Calculated properties

PbGe5Se6 (P-62m) was studied in HSE, where its mean atomic volume equals 23.8 Å³ per atom.

Within GGA-PBEsol, Zn2CuAg (Imma) is found to have a mean atomic volume of 13.9 Å³ per atom.